Calculated properties

According to LAK on r²SCAN geometries, an O atom (bonded to 4 Zn; 3.02 Å from the defect) at two interstitial H from a split H2 (charge 0; as one H on metal and a hydroxyl; the metals nearest to either H are Zn at 1.7 Å, Zn at 1.7 Å, Zn at 2.3 Å, Zn at 2.4 Å and Zn at 2.6 Å) in indium zinc oxide (amorphous, 1 In per 5 Zn) (remark: such values missed their lab check; a learned potential made the glass) has a nuclear quadrupole coupling constant C_Q of ¹⁷O of 2.79 MHz.

At the LAK on r²SCAN geometries level, an O atom (bonded to 2 In and 2 Zn; 3.06 Å from the defect) at interstitial H (charge -1; as H on metal; nearest metals Zn at 1.6 Å, Zn at 1.9 Å, Ga at 2.5 Å, Zn at 2.6 Å and Ga at 3.0 Å) in amorphous mixed oxide of indium, gallium and zinc in the atomic proportions 1:1:2 (remark: such values missed their lab check; a learned potential made the glass; usually not the lowest form at this charge; the sign means little, as η is near 1) shows a nuclear quadrupole coupling constant C_Q of ¹⁷O of -2.85 MHz.

At the r2SCAN level, an O atom (bonded to 1 In and 3 Zn; 3.63 Å from the defect) at an O vacancy (charge 0; the missing O was bonded to 1 In and 3 Zn; nearest metals Zn at 1.7 Å, Zn at 1.8 Å, In at 2.2 Å, Zn at 2.7 Å and In at 3.0 Å) in indium zinc oxide (amorphous, 1 In per 2 Zn) (remark: such values missed their lab check; a learned potential made the glass; it may ionize in a larger cell; includes a lasting rearrangement of the glass) shows a nuclear quadrupole coupling constant C_Q of ¹⁷O of 2.20 MHz and an electric field gradient asymmetry parameter of 0.33.

According to LAK on r²SCAN geometries, an O atom (bonded to 1 In, 1 Ga and 2 Zn at 2.04 to 2.13 Å) in amorphous In-Ga-Zn oxide (In:Ga:Zn = 2:1:3) (defect-free, quenched sample 6) (remark: such values missed their lab check; a learned potential made the glass) has a nuclear quadrupole coupling constant C_Q of ¹⁷O of 2.60 MHz.

At the LAK on r²SCAN geometries level, an O atom (bonded to 1 In and 3 Ga at 1.88 to 2.30 Å) in amorphous In-Ga-Zn oxide (In:Ga:Zn = 2:3:1) (defect-free, quenched sample 3) (remark: such values missed their lab check; a learned potential made the glass) shows a nuclear quadrupole coupling constant C_Q of ¹⁷O of 2.86 MHz.

At the HSE06 on r²SCAN geometries level, an O atom (bonded to 3 Ga; 2.94 Å from the defect) at an O vacancy holding one H (charge +1; as H on metal; the missing O was bonded to 3 Ga; nearest metals Ga at 1.9 Å, Ga at 2.2 Å, Ga at 2.5 Å, Ga at 3.4 Å and Ga at 3.4 Å) in amorphous In-Ga oxide (In:Ga = 1:5) (remark: such values missed their lab check; a learned potential made the glass; includes a lasting rearrangement of the glass) shows a nuclear quadrupole coupling constant C_Q of ¹⁷O of -5.03 MHz.

According to HSE06 on r²SCAN geometries, an O atom (bonded to 4 Zn; to 5 Zn without the defect; 3.18 Å from the defect) at an O vacancy holding one H (charge +1; as H on metal; the missing O was bonded to 1 Ga and 2 Zn; nearest metals Zn at 1.7 Å, Zn at 1.9 Å, Ga at 2.4 Å, Zn at 2.8 Å and Zn at 2.8 Å) in gallium zinc oxide (amorphous, 1 Ga per 5 Zn) (remark: such values missed their lab check; a learned potential made the glass) has a nuclear quadrupole coupling constant C_Q of ¹⁷O of 4.55 MHz.

At the r2SCAN level, an O atom (bonded to 3 Ga; 3.33 Å from the defect) at interstitial H (charge +1; as a hydroxyl; nearest metals Ga at 2.3 Å, Zn at 2.4 Å, Zn at 2.8 Å, Ga at 3.0 Å and Ga at 3.3 Å) in gallium zinc oxide (amorphous, 5 Ga per 1 Zn) (remark: such values missed their lab check; a learned potential made the glass) shows a nuclear quadrupole coupling constant C_Q of ¹⁷O of 5.42 MHz and an electric field gradient asymmetry parameter of 0.48.

At the LAK on r²SCAN geometries level, an O atom (bonded to 1 In and 2 Ga at 1.84 to 2.18 Å) in indium gallium oxide (amorphous, 2 In per 1 Ga) (no defects, quench #8) (remark: such values missed their lab check; a learned potential made the glass) shows a nuclear quadrupole coupling constant C_Q of ¹⁷O of -3.64 MHz.

At the r²SCAN with semicore states level, an O atom (bonded to 3 Ga at 1.85 to 1.89 Å) in am-Ga2O3 (no defects, quench #5) (remark: such values missed their lab check; a learned potential made the glass) shows a nuclear quadrupole coupling constant C_Q of ¹⁷O of 5.62 MHz.

At the LAK on r²SCAN geometries level, an O atom (bonded to 4 In; 3.96 Å from the defect) at interstitial H (charge -1; as H on metal; nearest metals Zn at 1.7 Å, In at 2.1 Å, In at 3.0 Å, Zn at 3.3 Å and In at 3.9 Å) in indium zinc oxide (amorphous, 2 In per 1 Zn) (remark: such values missed their lab check; a learned potential made the glass; usually not the lowest form at this charge) shows a nuclear quadrupole coupling constant C_Q of ¹⁷O of 2.17 MHz.

At the LAK on r²SCAN geometries level, an O atom (bonded to 5 Zn; to 4 Zn without the defect; 3.86 Å from the defect) at an O vacancy (charge +2; the missing O was bonded to 1 In and 3 Zn; nearest metals Zn at 2.1 Å, Zn at 2.1 Å, In at 2.5 Å, Zn at 2.8 Å and In at 3.3 Å) in indium zinc oxide (amorphous, 1 In per 3 Zn) (remark: such values missed their lab check; a learned potential made the glass) shows a nuclear quadrupole coupling constant C_Q of ¹⁷O of 2.35 MHz.

According to r2SCAN, an O atom (bonded to 2 In and 1 Ga; 3.68 Å from the defect) at an O vacancy with one H 3.6 Å away (charge -1; as H on metal; the missing O was bonded to 3 In; the metals nearest to the vacant site are Ga at 1.7 Å, In at 1.7 Å, In at 2.3 Å, In at 3.1 Å and In at 3.1 Å) in amorphous mixed oxide of indium, gallium and zinc in the atomic proportions 3:1:1 (remark: such values missed their lab check; a learned potential made the glass; it may ionize in a larger cell; metals trap two of the electrons, and in HSE06 such forms are almost never as stable as charge +1) has a nuclear quadrupole coupling constant C_Q of ¹⁷O of 4.92 MHz and an electric field gradient asymmetry parameter of 0.51.

According to r²SCAN with semicore states, an O atom (bonded to 4 In at 2.07 to 2.21 Å) in indium gallium oxide (amorphous, 1 In per 1 Ga) (no defects, quench #7) (remark: such values missed their lab check; a learned potential made the glass) has a nuclear quadrupole coupling constant C_Q of ¹⁷O of 1.75 MHz.

At the HSE06 on r²SCAN geometries level, an O atom (bonded to 3 In; 3.09 Å from the defect) at interstitial H (charge -1; as a hydroxyl; nearest metals Zn at 2.2 Å, In at 2.3 Å, In at 2.6 Å, In at 2.8 Å and In at 3.4 Å) in indium zinc oxide (amorphous, 5 In per 1 Zn) (remark: such values missed their lab check; a learned potential made the glass; it may ionize in a larger cell; metals trap two of the electrons, and in HSE06 such forms are almost never as stable as charge +1) shows a nuclear quadrupole coupling constant C_Q of ¹⁷O of 6.13 MHz.

At the r2SCAN level, an O atom (bonded to 2 Ga and 1 Zn; 3.06 Å from the defect) at interstitial H (charge -1; as H on metal; nearest metals Zn at 1.7 Å, Ga at 1.7 Å, Ga at 2.8 Å, Ga at 3.0 Å and Ga at 3.4 Å) in amorphous Ga-Zn oxide (Ga:Zn = 2:1) (remark: such values missed their lab check; a learned potential made the glass; usually not the lowest form at this charge) shows a nuclear quadrupole coupling constant C_Q of ¹⁷O of 4.69 MHz and an electric field gradient asymmetry parameter of 0.21.

At the HSE06 on r²SCAN geometries level, an O atom (bonded to 1 In and 2 Ga; 2.66 Å from the defect) at an O vacancy (charge 0; the missing O was bonded to 3 Ga; nearest metals Ga at 1.5 Å, In at 2.2 Å, Ga at 2.8 Å, Ga at 2.9 Å and Ga at 3.4 Å) in indium gallium oxide (amorphous, 1 In per 2 Ga) (remark: such values missed their lab check; a learned potential made the glass) shows a nuclear quadrupole coupling constant C_Q of ¹⁷O of 5.06 MHz.

According to r2SCAN, an O atom (bonded to 2 Ga and 1 Zn; 2.89 Å from the defect) at an O vacancy (charge +2; the missing O was bonded to 2 Ga and 1 Zn; nearest metals Ga at 2.7 Å, Ga at 3.2 Å, Ga at 3.3 Å, Zn at 3.4 Å and Ga at 3.5 Å) in gallium zinc oxide (amorphous, 1 Ga per 1 Zn) (remark: such values missed their lab check; a learned potential made the glass; includes a lasting rearrangement of the glass) has a nuclear quadrupole coupling constant C_Q of ¹⁷O of 5.18 MHz and an electric field gradient asymmetry parameter of 0.86.

At the LAK on r²SCAN geometries level, an O atom (bonded to 2 Ga and 1 Zn; to 2 Ga and 2 Zn without the defect; 3.00 Å from the defect) at interstitial H (charge -1; as H on metal; nearest metals Zn at 1.6 Å, Zn at 2.0 Å, Zn at 2.4 Å, Ga at 2.5 Å and Ga at 2.9 Å) in gallium zinc oxide (amorphous, 1 Ga per 2 Zn) (remark: such values missed their lab check; a learned potential made the glass; usually not the lowest form at this charge; includes a lasting rearrangement of the glass) shows a nuclear quadrupole coupling constant C_Q of ¹⁷O of 4.71 MHz.

According to HSE06 on r²SCAN geometries, an O atom (bonded to 3 In; 2.80 Å from the defect) at an O vacancy with one H 3.7 Å away (charge -1; as H on metal; the missing O was bonded to 2 In and 2 Zn; the metals nearest to the vacant site are Zn at 1.8 Å, In at 2.0 Å, Zn at 2.3 Å, In at 2.7 Å and In at 3.4 Å) in amorphous mixed oxide of indium, gallium and zinc in the atomic proportions 5:1:6 (remark: such values missed their lab check; a learned potential made the glass; it may ionize in a larger cell; metals trap two of the electrons, and in HSE06 such forms are almost never as stable as charge +1) has a nuclear quadrupole coupling constant C_Q of ¹⁷O of 4.65 MHz.

According to HSE06 on r²SCAN geometries, an O atom (bonded to 2 Ga and 1 Zn; 3.05 Å from the defect) at interstitial H (charge -1; as a hydroxyl; nearest metals Zn at 2.3 Å, Ga at 2.3 Å, In at 2.5 Å, Ga at 2.8 Å and Ga at 3.0 Å) in amorphous mixed oxide of indium, gallium and zinc in the atomic proportions 1:4:1 (remark: such values missed their lab check; a learned potential made the glass; metals trap two of the electrons, and in HSE06 such forms are almost never as stable as charge +1) has a nuclear quadrupole coupling constant C_Q of ¹⁷O of 4.90 MHz.

At the r2SCAN level, an O atom (bonded to 2 In and 2 Zn; 3.47 Å from the defect) at interstitial H (charge -1; as H on metal; nearest metals In at 1.8 Å, In at 1.9 Å, Zn at 3.0 Å, In at 3.2 Å and Ga at 3.2 Å) in amorphous mixed oxide of indium, gallium and zinc in the atomic proportions 3:2:1 (remark: such values missed their lab check; a learned potential made the glass; usually not the lowest form at this charge; includes a lasting rearrangement of the glass) shows a nuclear quadrupole coupling constant C_Q of ¹⁷O of -3.05 MHz and an electric field gradient asymmetry parameter of 0.47.

At the LAK on r²SCAN geometries level, an O atom (bonded to 1 In and 3 Zn; 3.00 Å from the defect) at an O vacancy holding two H (charge +2; as one H on metal and a hydroxyl; the missing O was bonded to 3 In; nearest metals In at 1.9 Å, In at 2.3 Å, In at 2.7 Å, Zn at 3.3 Å and Zn at 3.4 Å) in indium zinc oxide (amorphous, 1 In per 1 Zn) (remark: such values missed their lab check; a learned potential made the glass; includes a lasting rearrangement of the glass) shows a nuclear quadrupole coupling constant C_Q of ¹⁷O of -2.01 MHz.

At the HSE06 on r²SCAN geometries level, an O atom (bonded to 2 In and 2 Zn; 3.22 Å from the defect) at an O vacancy holding two H (charge 0; as one H on metal and a hydroxyl; the missing O was bonded to 3 In; nearest metals In at 2.0 Å, In at 2.2 Å, In at 2.3 Å, Zn at 3.0 Å and In at 3.2 Å) in amorphous InGaZnO4 (remark: such values missed their lab check; a learned potential made the glass; includes a lasting rearrangement of the glass; the sign means little, as η is near 1) shows a nuclear quadrupole coupling constant C_Q of ¹⁷O of -1.98 MHz.